Computed values

r2SCAN+rVV10 gives SiHMe3 adsorbed on bare rutile TiO2(110) (molecular adsorbate, areal density 0.87 nm⁻²) (remark: at best metastable, as a reacted form is lower in r2SCAN+rVV10) a shortest H-Ti bond length between adsorbate and surface of 2.07 Å, a largest Si-H bond length change upon adsorption of 0.028 Å and a largest Si-C bond length change upon adsorption of -0.013 Å.